At the SevenNet-0 (machine-learned potential) level, In3PSb2 (I-4m2) shows a Voigt–Reuss–Hill shear modulus of 12.59 GPa, a VRH-averaged elastic modulus E of 34.16 GPa, an elastic constant C11 of 54.99 GPa, an elastic constant C12 of 29.38 GPa, an elastic constant C13 of 33.59 GPa and an elastic constant C33 of 55.76 GPa.

At the MACE-MPA-0 (machine-learned potential) level, RuCu (P3m1, #156) shows a Voigt–Reuss–Hill shear modulus of 82.97 GPa, a VRH-averaged elastic modulus E of 218.8 GPa, an elastic constant C11 of 343.2 GPa, an elastic constant C12 of 170.2 GPa, an elastic constant C13 of 123.4 GPa and an elastic constant C33 of 302.2 GPa.